Simulation summary

formula	case	method	remark	binding energy Eb of the fluorine 1s level with respect to the vacuum level of the surface without adsorbates (calibrated to one measured line) [eV]
fluorinated monoclinic HfO2(-111), with 18.3 F per nm²	F atom (bonded to Mo, and to Hf of the surface) of intact adsorbed MoF6, coverage 0.76 per nm²	r²SCAN ΔSCF on r²SCAN+rVV10 geometries	its lab check passed, but had no case like this; the surface is metastable, as it has a lower form; a bond of the surface opens	693.17